At the PBEsol level, intermetallic YCo₂Cu₃ in P6/mmm shows a mass per unit volume of 8.06 g/cm³, a decomposition energy ΔE_d (compound minus competing phases) of 115 meV per atom and a density of states at the Fermi level of 0.84 per eV per atom. According to r2SCAN+rVV10, the cobalt gallium tin antimonide CoGaSn₂Sb₃ in R3̄m (remark: the magnetic order is undecided) has a magnetic moment of 0.0 μB per atom. According to r2SCAN+rVV10, the magnesium cobalt sulfide MgCoS₂ in P2₁/c has a computed E_gap of 1.2 eV. According to r2SCAN+rVV10, LaAl3Te6 in Cc has an E_f of -0.8 eV/atom. According to r2SCAN+U+rVV10, Sn2VO6 in P42/mnm has a computed minimum direct band gap of 1.68 eV. According to r2SCAN, the lanthanum nickel oxide La₃NiO₄ in R3̄m has an E_f of -3.1 eV/atom. According to r2SCAN+rVV10, the indium tin oxide In₂SnO₅ in P1̄ has a computed E_gap of 1.3 eV. At the r2SCAN+rVV10 level, the rhenium palladium phosphide RePdP₂ in P2/m shows an atomic volume of 15 Å³/atom. At the r2SCAN level, the iron iridium silicide Fe₃Ir₄Si in R3̄m shows an E_f of -0.2 eV/atom. At the r2SCAN level, the silver aluminum titanium oxide AgAlTi₂O₆ in C2/m shows a mass per unit volume of 4.98 g/cm³, a decomposition energy ΔE_d (compound minus competing phases) of 55 meV per atom and an atomization energy per atom of 6.10 eV/atom. According to r2SCAN, ordered GaAs₀.₇₅P₀.₂₅ in P4̄3m has an E_f of -0.5 eV/atom. At the r2SCAN+rVV10 level, ZrO₄C in Pnma shows an E_f of -2.5 eV/atom. At the r2SCAN, by a search for non-collinear orders level, Na4Sr4Ti3GeRu4O24 in P-43m shows a net magnetisation with non-collinear spins allowed of 0.00 μB per formula unit. At the r2SCAN level, Zn3TeO6 in C2/c shows a G-modulus of 55 GPa and a Young's modulus E of 145 GPa. According to r2SCAN+rVV10, the bismuth ruthenium oxide BiRu₂O₅ in P4/mmm has an atomic volume of 12 Å³/atom. At the r2SCAN+rVV10 level, the mercury bismuth phosphide Hg₃Bi₂P₄ in C2/m shows a magnetic moment of 0.0 μB per atom.